Calculated properties

r2SCAN+rVV10 predicts that TiSe3 in Cmcm has a formation energy per atom of -0.95 eV/atom.
GGA-PBE gives PtAlSi in F-43m a formation energy per atom of -0.73 eV/atom.
r2SCAN, static, by perturbation theory gives CaNbO3(OH) in Cm a powder d_eff in the static limit of 7.09 pm/V and a max. static d_eff (all polarizations parallel) of 9.34 pm/V.
vdW-DF3-opt2 gives InMoS2 in P-6m2 a magnetization M of 0.00 Bohr magnetons per atom.